First-principles data

sapphire (Al2O3), tantalum at an interstitial site, charge +2, spin 1/2, about Ci symmetry, nucleus: Al with 6 O at 1.82 to 2.02 Å, 3.71 Å from the atom with the most spin, mean of 4 alike / PBEsol on HSE06 geometries (remark: this charge is never the stable one) / ²⁷Al CQ -3.14 MHz / net unpaired spin inside the atomic Voronoi polyhedron 0.003 electrons
wurtzite AlN, substitutional sodium impurity at the aluminum site, charge +2, spin 1, about C3v symmetry, nucleus: Al with 4 N at 1.89 Å, 6.08 Å from the atom with the most spin / HSE (remark: the ground state is unsure; may be spin-contaminated) / ²⁷Al CQ 0.59 MHz / net unpaired spin inside the atomic Voronoi polyhedron 0.004 electrons / s contribution to the site's PAW-sphere spin magnetisation -0.001 electrons / p-projected spin magnetization within the atom's PAW sphere 0.002 electrons / atomic d spin population ρd (PAW sphere) 0.001 electrons